Computed values

1. In-Zn-O in the amorphous phase (In:Zn at. ratio 2:1), O atom (bonded to 2 In and 2 Zn; 2.87 Å from the defect) at an O vacancy holding one H (charge -1; as H on metal; the missing O was bonded to 3 In; nearest metals In at 1.9 Å, In at 2.0 Å, In at 2.7 Å, Zn at 3.0 Å and Zn at 3.1 Å): HSE06 on r2SCAN geometries (remark: such values missed their lab check; a learned potential made the glass; it may ionize in a larger cell; metals trap two of the electrons, and in HSE06 such forms are almost never as stable as charge +1) C_Q(¹⁷O) 3.43 MHz
2. Ge(100)-(2×1) with OH-Ge-Ge-H dimers, all oriented the same way along the row, reaction O-H* + SiH(NMe2)3 → O-SiH(NMe2)2* + HNMe2 (first ligand exchange), surface supercell of 1.28 nm²: ωB97M-V//r2SCAN+rVV10 with a CCSD(T) cluster correction (remark: not checked against measurements) precursor-state adsorption energy before reaction (negative = bound) -0.86 eV, reaction energy from separated reactants to separated products -1.00 eV, reaction energy from separated reactants to adsorbed products, before desorption -1.24 eV, energy of desorption of the gaseous product 0.23 eV
3. clean Ta(110), ordered monolayer of the phosphonic acid C12H24F3O3P (R-PO(OH)2 → RPO3H* + ½ H2, R = 12,12,12-trifluorododecyl), areal density 3.26 nm⁻², 1-molecule supercell: rev-vdW-DF2 (remark: not checked against measurements) energy of reaction per attached molecule starting from the unfunctionalised substrate and the gas (negative if downhill) -4.31 eV, monolayer formation energy per unit area from the uncoated surface and the gas (negative if favourable) -14.0 eV/nm², bare-surface work function Φ0 5.00 eV
4. cubic GaP, Pd-on-Ga substitution (Pd(Ga)): hybrid DFT (HSE06) (remark: a charge may not be stable) lowest stable charge state q -3 e
5. a-InGaZnO (In:Ga:Zn = 2:1:2), O atom (neighbours Ga at 1.81 Å (which has 4 O), Zn at 2.00 Å (4 O), In at 2.11 Å (5 O)), pristine structure from quench run 6, 1 eV line broadening, absolute energy scale set by the measured peak of ZnO: r2SCAN with half a core hole (remark: not checked against measurements; a learned potential made the glass) O K-edge XANES peak height (absolute cross section, peak 1 of 3) 0.92 Mb, O K-edge XAS intensity at the top of peak 2 of 3 (as a cross section) 1.52 Mb, O K-edge absorption cross section at the 3rd of 3 peaks 0.41 Mb
6. bare TiC(100) surface, ordered monolayer of the thiol C6H6S (R-SH → RS* + ½ H2, R = phenyl), areal density 3.06 nm⁻², 2-molecule supercell: rev-vdW-DF2 (remark: not checked against measurements) energy of reaction per attached molecule starting from the unfunctionalised substrate and the gas (negative if downhill) -1.19 eV, monolayer formation energy per unit area from the uncoated surface and the gas (negative if favourable) -3.6 eV/nm², bare-surface work function Φ0 4.69 eV
7. gaseous TeO3, name: tellurium trioxide: binary-encounter-Bethe (BEB) theory on G0W0 levels//ωB97X-D3(BJ) (remark: not checked against measurements) Maxwellian-averaged ionization rate coefficient at an electron temperature of 2 eV 7.7e-17 m³/s, Maxwellian-averaged ionization rate coefficient at an electron temperature of 3 eV 9.1e-16 m³/s, Maxwellian-averaged ionization rate coefficient at an electron temperature of 5 eV 7.7e-15 m³/s, Maxwellian-averaged ionization rate coefficient at an electron temperature of 10 eV 4.8e-14 m³/s
8. O vacancy with added H and F near the interface of monoclinic HfO2(001) on amorphous SiO2, located in the monoclinic-phase HfO2, 0.2 Å off interface #1: HISS (remark: one site in one model; includes a wider rearrangement of the stack; not checked against measurements) binding energy (positive if bound) relative to free H and F atoms, charge -1 before and after 8.55 eV